{"formula": "trigonal Ag3O14V5", "sg": "P31m, #157", "xc": "r²SCAN", "net magnetic moment μ [μ_B/atom]": 0.00}
{"formula": "monoclinic HfNbS6", "sg": "Pm, #6", "xc": "r2SCAN+D4", "net magnetic moment μ [μ_B/atom]": 0.00}
{"formula": "tetragonal Ag3BaPd", "sg": "I4mm, #107", "xc": "r²SCAN", "net magnetic moment μ [μ_B/atom]": 0.00}
{"formula": "monoclinic AsCs2GeSb", "sg": "C2/m, #12", "xc": "r2SCAN+rVV10", "net magnetic moment μ [μ_B/atom]": 0.00}
{"formula": "trigonal Ca3NS", "sg": "P3m1, #156", "xc": "r²SCAN", "net magnetic moment μ [μ_B/atom]": 0.00}
{"formula": "orthorhombic ClH2STl", "sg": "Pmma, #51", "xc": "r2SCAN+rVV10", "net magnetic moment μ [μ_B/atom]": 0.00}
{"formula": "tetragonal Hg4In4Pb9", "sg": "I4/m, #87", "xc": "r²SCAN", "net magnetic moment μ [μ_B/atom]": 0.00}
{"formula": "triclinic In2Pb4Sn", "sg": "P-1, #2", "xc": "r2SCAN+rVV10", "net magnetic moment μ [μ_B/atom]": 0.00}
{"formula": "rhombohedral As2HfO7", "sg": "R-3, #148", "xc": "r²SCAN", "net magnetic moment μ [μ_B/atom]": 0.00}
{"formula": "tetragonal MgPt", "sg": "P4/mmm, #123", "xc": "PBEsol", "net magnetic moment μ [μ_B/atom]": 0.00}
{"formula": "Lu2RuPd", "sg": "Fm-3m", "xc": "r²SCAN", "net magnetic moment μ [μ_B/atom]": 0.00}
{"formula": "Na5CaRh2Ge2", "sg": "P4mm", "xc": "r²SCAN", "net magnetic moment μ [μ_B/atom]": 0.00}
{"formula": "tetragonal BHgInSe4", "sg": "I-4, #82", "xc": "r²SCAN", "net magnetic moment μ [μ_B/atom]": 0.00}
{"formula": "Hg3WF6", "sg": "P-31m", "xc": "rev-vdW-DF2", "net magnetic moment μ [μ_B/atom]": 0.03}
{"formula": "trigonal Au3Cl6Sc", "sg": "P312, #149", "xc": "r2SCAN+rVV10", "net magnetic moment μ [μ_B/atom]": 0.00}
{"formula": "LiMg2Ga", "sg": "P63/mmc", "xc": "r²SCAN", "net magnetic moment μ [μ_B/atom]": 0.00}
{"formula": "orthorhombic CuRbTe", "sg": "Pmma, #51", "xc": "r2SCAN+rVV10", "net magnetic moment μ [μ_B/atom]": 0.00}
{"formula": "MgNH", "sg": "P4/nmm", "xc": "rev-vdW-DF2", "net magnetic moment μ [μ_B/atom]": 0.00}
{"formula": "rhombohedral Br2Mg9Se8", "sg": "R-3m, #166", "xc": "r2SCAN+rVV10", "net magnetic moment μ [μ_B/atom]": 0.00}
{"formula": "tetragonal CrMgMoO4", "sg": "P-4m2, #115", "xc": "r2SCAN+U", "remark": "the magnetic order is undecided", "net magnetic moment μ [μ_B/atom]": 0.00}
{"formula": "BaAu2H4", "sg": "P6/mmm", "xc": "r²SCAN", "net magnetic moment μ [μ_B/atom]": 0.00}
{"formula": "tetragonal B2Hf2Mo", "sg": "P4/mbm, #127", "xc": "r²SCAN", "net magnetic moment μ [μ_B/atom]": 0.00}
{"formula": "orthorhombic GaNbNi", "sg": "Cmcm, #63", "xc": "r²SCAN", "net magnetic moment μ [μ_B/atom]": 0.29}
{"formula": "Ca2LuAgSe4", "sg": "Cmmm", "xc": "r2SCAN+rVV10", "net magnetic moment μ [μ_B/atom]": 0.00}